Q: What does r2SCAN with HSE06's shift give for non-crystalline Si-Al-O (cation ratio Si:Al = 81:19) (remark: a learned potential made the glass)?
A: The calculated Tauc gap is 7.01 eV and the refractive index at 633 nm is 1.484.

Q: What does r2SCAN with HSE06's shift give for non-crystalline silicon potassium boron oxide (Si0.5K0.29B0.21O1.46) (remark: a learned potential made the glass)?
A: The calculated Tauc gap is 6.49 eV and the refractive index at 633 nm is 1.472.

Task: estimate the r2SCAN with HSE06's shift result for non-crystalline (Ta0.6Nb0.4)2O5 (remark: a learned potential made the glass).
Answer: calculated Tauc gap 4.34 eV and refractive index at 633 nm 2.111

Task: estimate the r2SCAN with HSE06's shift result for non-crystalline silicon boron lithium oxide (Si0.5B0.45Li0.05O1.7) (remark: a learned potential made the glass).
Answer: calculated Tauc gap 8.07 eV and refractive index at 633 nm 1.469

Task: estimate the r2SCAN with HSE06's shift result for amorphous Sb40Ag10Se50 (remark: a learned potential made the glass; this method failed a lab check: Tauc gap, between like materials).
Answer: calculated Tauc gap 0.884 eV

Q: What does r2SCAN with HSE06's shift give for non-crystalline S-Te-Ge (35 at.% Te and 15 at.% Ge, balance S) (remark: a learned potential made the glass; this method failed a lab check: Tauc gap, between like materials)?
A: The calculated Tauc gap is 0.971 eV.

Q: What does r2SCAN with HSE06's shift give for non-crystalline Se-Sb-Ag (39 at.% Sb and 5 at.% Ag, balance Se) (remark: a learned potential made the glass; this method failed a lab check: Tauc gap, between like materials)?
A: The calculated Tauc gap is 1.28 eV.

Task: estimate the r2SCAN with HSE06's shift result for amorphous Sn44Al30Si14In12 oxide (remark: a learned potential made the glass).
Answer: calculated Tauc gap 3.07 eV and refractive index at 633 nm 1.884

Task: estimate the r2SCAN with HSE06's shift result for non-crystalline hafnium lutetium oxide (Hf0.6Lu0.4O1.8) (remark: a learned potential made the glass).
Answer: calculated Tauc gap 5.50 eV and refractive index at 633 nm 2.049

Task: estimate the r2SCAN with HSE06's shift result for amorphous Si50B40P10 oxide (remark: a learned potential made the glass).
Answer: calculated Tauc gap 7.90 eV and refractive index at 633 nm 1.467

Q: What does r2SCAN with HSE06's shift give for amorphous Si20Ge5Te45Se30 (remark: a learned potential made the glass; this method failed a lab check: Tauc gap, between like materials)?
A: The calculated Tauc gap is 0.987 eV.

Q: What does r2SCAN with HSE06's shift give for non-crystalline Se-Ge-Si-In (25 at.% Ge, 20 at.% Si and 11 at.% In, balance Se) (remark: a learned potential made the glass; this method failed a lab check: Tauc gap, between like materials)?
A: The calculated Tauc gap is 0.813 eV.